Formula & Space group & Case & Functional & Remark & Result \\
\hline
Si4BAsO12 & #1 & - & DFT (r2SCAN) & - & calculated density 3.06 g cm⁻³; decomposition energy ΔEd (compound minus competing phases) 42 meV per atom; cohesive energy per atom 6.01 eV per atom \\
silicon (dopant: gallium, concentration: 10^18.4 atoms/cm³, growth temperature: 850 °C) & - & - & our DFT code (r2SCAN) & - & log10 hole carrier concentration (cm-3) 18.28; acceptor ionization energy 0.0398 eV; chemical potential excess over saturation -0.537 eV \\
YB3O6 (yttrium metaborate) & #72 & - & DFT (r2SCAN) & - & calculated density 3.69 g cm⁻³; decomposition energy ΔEd (compound minus competing phases) 0 meV per atom; cohesive energy per atom 6.94 eV per atom \\
SnS, doped with 10^18.53 cm⁻³ Tl, grown at 400 °C with anion share 1 & - & - & VASP (PBEsol with hybrid band edges) & an upper limit & compensating charge density (log10 of the value in cm⁻³) 12 \\
IrPtSi & Pnma & - & DFT (r2SCAN) & - & average volume per atom 14.9 Å^3/atom \\
ZrAlSn & P4/nmm & - & DFT (r2SCAN) & - & magnetization M 0.00 μB per atom \\
PdPtSi & #62 & (100) slab & DFT (r2SCAN) & - & work function φ 5.01 eV \\
AsPSe3 & #14 & hydrogen interstitial defect & the study of a defect (r2SCAN+rVV10, against HSE06's band edges) & - & formation energy of the defect with the Fermi level at mid-gap, under growth conditions that favour it 1.09 eV \\